Calculated properties

Q: What does DFT-HSE06 give for the (11-20) surface plane of RhLiRbF6 (space group P312) (5.3 Å thick layer)?
A: The calculated band gap E_g is 1.67 eV.

Q: What does rev-vdW-DF2 give for Zr2S3OI4 (space group P1)?
A: The calculated band gap E_g is 1.50 eV.

Task: estimate the DFT-r2SCAN result for the (001) surface of LuSn2 (space group Cmcm) (10.6 Å film).
Answer: calculated band gap E_g 0.00 eV

Task: estimate the HISS result for the (0001) surface of Pd2SnSe3 (space group P-3m1) (10.0 Å film).
Answer: calculated band gap E_g 0.00 eV

Q: What does DFT-HSE06 give for Y3Sc3In2N8 (space group P2/m)?
A: The calculated band gap E_g is 1.85 eV.

Task: estimate the DFT-HSE06 result for a (010) film of ScBiS2 (about 7 Å thick ({11-20} on the underlying hexagonal axes), with La for the outermost Sc) (remark: doubtful: the cells may differ in a second way, such as a distortion that only some of them made, so their differences needn't come from the stated change).
Answer: calculated band gap E_g 0.40 eV

Task: estimate the DFT-HSE06 result for Au2Ca3Sr4 (space group C2/m).
Answer: calculated band gap E_g 0.00 eV

Q: What does HISS give for the (010) surface plane of ordered Ga0.6Al0.4P0.8Sb0.2 (space group Imm2) (4.0 Å thick layer)?
A: The calculated band gap E_g is 1.90 eV.

Task: estimate the PBEsol+DMFT result for GaIr3Ni3Fe5 (space group C2).
Answer: calculated band gap E_g 0.00 eV

Task: estimate the DFT-PBEsol result for the (100) surface plane of ordered HfTa0.5Nb0.5O4 (space group Cmm2) (10.2 Å thick layer).
Answer: calculated band gap E_g 0.00 eV

Task: estimate the HSEsol result for the (11-20) surface plane of Ni4LaCaGe2 (space group P-6m2) (4.1 Å thick layer).
Answer: calculated band gap E_g 0.00 eV

Q: What does DFT-HSE06 give for the (110) surface of Zr2AuAg (space group P4/mmm) (4.3 Å film)?
A: The calculated band gap E_g is 0.00 eV.

Q: What does HISS give for the (100) surface plane of ZnCaAs (space group C2/m) (9.8 Å thick layer)?
A: The calculated band gap E_g is 0.00 eV.

Q: What does r2SCAN50 give for ScIn3O6 (space group R-3)?
A: The calculated band gap E_g is 6.70 eV.

Q: What does HISS give for the (010) surface plane of ordered ZnSe0.5Te0.5 (space group Cm) (4.1 Å thick layer)?
A: The calculated band gap E_g is 3.65 eV.
As measured, bulk ZnSe0.5Te0.5 (alloy, F-43m) has a band gap of 2.12 eV.

Task: estimate the DFT-r2SCAN result for α-CsReO4 (space group I41/amd).
Answer: calculated band gap E_g 4.60 eV

Q: What does DFT-HSE06 give for the (010) surface plane of Zn2Ag3Mg3 (space group Immm) (11.2 Å thick layer)?
A: The calculated band gap E_g is 0.00 eV.

Task: estimate the HSEsol+SOC result for the (100) surface of La3Ir (space group Pnma) (3.7 Å film).
Answer: calculated band gap E_g 0.00 eV

Q: What does HSE03 give for the (100) surface plane of FeMnBaAs2 (space group I-4m2) (5.9 Å thick layer)?
A: The calculated band gap E_g is 0.00 eV.

Task: estimate the PBEsol+DMFT result for PdPt2Fe4 (space group I4mm).
Answer: calculated band gap E_g 0.00 eV

Task: estimate the HISS+SOC result for RuPS (space group P2_1/c).
Answer: calculated band gap E_g 1.61 eV

Q: What does DFT-PBEsol give for Al3Cu2NiHf2Sc (space group Amm2)?
A: The calculated band gap E_g is 0.00 eV.

Q: What does DFT-HSE06 give for a (110) thin film of Ta2S3 (thickness ≈ 11 Å, V substituted for the outermost Ta)?
A: The calculated band gap E_g is 0.19 eV.

Task: estimate the rSCAN result for CsRbS2 (space group Imm2).
Answer: calculated band gap E_g 1.98 eV

Task: estimate the HSE12s+SOC result for PtGaGe (space group F-43m).
Answer: calculated band gap E_g 0.00 eV

Task: estimate the rev-vdW-DF2 result for the (001) surface of Nb2WMo8 (space group C2/m) (13.6 Å film).
Answer: calculated band gap E_g 0.00 eV

Task: estimate the r2SCAN+rVV10 result for the (110) surface plane of NiMoNb2 (space group P4/mmm) (4.5 Å thick layer).
Answer: calculated band gap E_g 0.00 eV

Task: estimate the sX-LDA result for H2HgNCl (space group Pmma).
Answer: calculated band gap E_g 3.42 eV

Task: estimate the MS-B86bl result for the (110) surface plane of BiPd2 (space group Cmc2_1) (10.1 Å thick layer).
Answer: calculated band gap E_g 0.00 eV
When bulk BiPd2 (phase not stated) is measured, the band gap is 0 eV (a metal, no gap).

Task: estimate the DFT-PBEsol result for the (110) surface plane of Rh5Zr4Mg (space group P4/mmm) (9.2 Å thick layer).
Answer: calculated band gap E_g 0.00 eV

Q: What does DFT-r2SCAN give for ordered Mg0.25Hg0.25Zn0.25Cd0.25S (space group Cm)?
A: The calculated band gap E_g is 1.40 eV.

Task: estimate the DFT-HSE06 result for a (100) thin film of Ga3MgBa (thickness ≈ 14 Å, Al substituted for the outermost Ga).
Answer: calculated band gap E_g 0.00 eV